Crystal & Space group & Theory & Remark & net magnetization [μB per atom] \\
\hline
PbCuTaS4 & I-4 & r²SCAN+rVV10 & - & 0.00 \\
1T-PtS$_{2}$ & - & r²SCAN+D4 & - & 0.00 \\
PrPtP (praseodymium platinum phosphide) & P$\bar{6}$m2 & DFT-r2SCAN & 4f moments left out & 0.00 \\
CaZrF$_{6}$ (calcium zirconium fluoride) & P$\bar{3}$1c & r²SCAN+rVV10 & - & 0.00 \\
YbPtZn intermetallic & Pnma & DFT-r2SCAN & - & 0.00 \\
La2ScAg & Fm-3m & DFT-PBE & - & 0.00 \\
Bi2TeO6 & Cmce & DFT-r2SCAN & - & 0.00 \\
YPaRu$_{2}$ intermetallic & Fm$\bar{3}$m & DFT-r2SCAN & - & 0.00 \\
LaLu$_{2}$Cu$_{3}$Si$_{3}$ (lanthanum lutetium copper silicide) & P$\bar{6}$m2 & DFT-r2SCAN & - & 0.00 \\
BaThPt$_{2}$ intermetallic & Pmmn & DFT-r2SCAN & - & 0.00 \\
cubic PbMnO$_{3}$ & - & r²SCAN+U & - & 0.60 \\
RbKSi2H6 & R-3m & DFT-r2SCAN & - & 0.00 \\
Al3BO6 & Pnma & BEEF-vdW & - & 0.00 \\
CaLa$_{2}$Ir$_{3}$Sn$_{3}$ intermetallic & Amm2 & DFT-PBE & - & 0.00 \\
LiCo2O4 & P2/m & r²SCAN+U & - & 0.00 \\
Zn3S2Cl2 & C2 & DFT-r2SCAN & - & 0.00 \\